Computed values

r2SCAN+rVV10 predicts that the band of the Si-H stretch of SiH bonded to three Si (the higher in wavenumber of 2 such; 3 modes per cell) at the reacting site after the step Si-H* + SiMe3(NMe2) → Si-SiMe3* + HNMe2 on Si(111) slab with a single H atom adsorbed on every top-layer atom (computational cell 1.2 nm² in area) (remark: not checked against measurements; this method's intensities are noisy on Si and Ge, and weak ones by twofold or more; the product may have lower forms) has an infrared band strength per cell for out-of-plane polarisation of 31 km/mol.

r2SCAN+rVV10 predicts that the band of the C-C stretch of CH3 bonded to C (mixed with the N-C stretch of CH3 bonded to N; one mode per cell) at the reacting site after the step O-H* + Hf(NEtMe)4 → O-Hf(NEtMe)3* + HNEtMe on a-SiO₂ (4.1 OH/nm²) (computational cell 1.5 nm² in area) (remark: not checked against measurements; one small patch, and a learned potential made the glass; the product may have lower forms) has an infrared band strength per cell for out-of-plane polarisation of 27 km/mol.